DFT results

Task: estimate the r²SCAN result for an O vacancy in amorphous In-Zn oxide (In:Zn = 1:2) (156-atom sample no. 5) (remark: a learned potential made the glass; not checked against measurements).
Answer: mean ΔE over all O sites (local relaxation only, reference: most stable form found), charge +2 1.18 eV and σ_E over all O sites (q = +2, each only locally relaxed) 0.62 eV

Q: What does r²SCAN give for interstitial H in amorphous In-Ga-Zn oxide (In:Ga:Zn = 1:3:6) (154-atom sample no. 2) (remark: a learned potential made the glass; not checked against measurements)?
A: The all-O-site mean energy relative to the global minimum found, q = +1 is 0.91 eV and the standard deviation of the energy over all O sites, charge +1 is 0.33 eV.

Q: What does r²SCAN give for oxygen vacancy in amorphous InGaZnO₄ (168-atom supercell, sample 8) (remark: a learned potential made the glass; not checked against measurements)?
A: The mean ΔE over all O sites (local relaxation only, reference: most stable form found), charge +2 is 1.68 eV and the σ_E over all O sites (q = +2, each only locally relaxed) is 0.68 eV.

Task: estimate the r²SCAN result for oxygen vacancy (V_O) in amorphous indium zinc oxide with In:Zn = 2:1 (168-atom supercell, sample 1) (remark: a learned potential made the glass; not checked against measurements).
Answer: mean ΔE over all O sites (local relaxation only, reference: most stable form found), charge +2 1.26 eV and σ_E over all O sites (q = +2, each only locally relaxed) 0.57 eV

Q: What does r²SCAN give for hydrogen interstitial (H_i) in a-In-Ga-Zn-O with In:Ga:Zn = 4:1:1 (174-atom supercell, sample 7) (remark: a learned potential made the glass; not checked against measurements)?
A: The all-O-site mean energy relative to the global minimum found, q = +1 is 0.68 eV and the standard deviation of the energy over all O sites, charge +1 is 0.33 eV.

Q: What does r²SCAN give for interstitial H in amorphous In-Ga-O with an In/Ga atomic ratio of 3/1 (180-atom supercell, sample 1) (remark: a learned potential made the glass; not checked against measurements)?
A: The all-O-site mean energy relative to the global minimum found, q = +1 is 0.83 eV and the standard deviation of the energy over all O sites, charge +1 is 0.36 eV.

Task: estimate the r²SCAN result for interstitial H in amorphous Ga-Zn-O with an Ga/Zn atomic ratio of 5/1 (174-atom supercell, sample 1) (remark: a learned potential made the glass; not checked against measurements).
Answer: all-O-site mean energy relative to the global minimum found, q = +1 1.12 eV and standard deviation of the energy over all O sites, charge +1 0.47 eV

Q: What does r²SCAN give for hydrogen interstitial (H_i) in a-In-Ga-Zn-O with In:Ga:Zn = 3:1:1 (168-atom supercell, sample 8) (remark: a learned potential made the glass; not checked against measurements)?
A: The all-O-site mean energy relative to the global minimum found, q = +1 is 1.04 eV and the standard deviation of the energy over all O sites, charge +1 is 0.42 eV.

Q: What does r²SCAN give for oxygen vacancy in 10:1:1 amorphous In-Ga-Zn oxide (In:Ga:Zn cation ratio) (177-atom supercell, sample 4) (remark: a learned potential made the glass; not checked against measurements)?
A: The mean ΔE over all O sites (local relaxation only, reference: most stable form found), charge +2 is 1.71 eV and the σ_E over all O sites (q = +2, each only locally relaxed) is 0.62 eV.

Task: estimate the r²SCAN result for interstitial H in amorphous Ga-Zn-O with an Ga/Zn atomic ratio of 2/1 (168-atom supercell, sample 6) (remark: a learned potential made the glass; not checked against measurements).
Answer: all-O-site mean energy relative to the global minimum found, q = +1 0.83 eV and standard deviation of the energy over all O sites, charge +1 0.35 eV

Task: estimate the r²SCAN result for interstitial H in amorphous In-Ga-Zn oxide (In:Ga:Zn = 2:2:1) (168-atom sample no. 7) (remark: a learned potential made the glass; not checked against measurements).
Answer: all-O-site mean energy relative to the global minimum found, q = +1 0.81 eV and standard deviation of the energy over all O sites, charge +1 0.36 eV

Q: What does r²SCAN give for oxygen vacancy (V_O) in amorphous gallium zinc oxide with Ga:Zn = 1:5 (150-atom supercell, sample 3) (remark: a learned potential made the glass; not checked against measurements)?
A: The mean ΔE over all O sites (local relaxation only, reference: most stable form found), charge +2 is 1.70 eV and the σ_E over all O sites (q = +2, each only locally relaxed) is 0.70 eV.